{"compound": "AlB2-type MgB2", "space_group": "P6/mmm", "method": "r2SCAN", "near-Fermi-level density of states (DOS, window half-width ≈ 0.2 eV) [states/eV per atom]": 0.217, "average Fermi velocity [10⁵ m/s]": 8.820}